First-principles data

1. Mo₂Nb₂Ta₃P₇ (P3m1, No. 156), Zr substitutional on Nb (Zr_Nb) (site 2 of 2), 1 out of 6: PET-OMat-S (machine-learned potential) energy of substitution -0.47 eV
2. Ti₂As (Pnma, No. 62), Ga substitutional on As (Ga_As), 1 out of 8: PBEsol energy of substitution 1.82 eV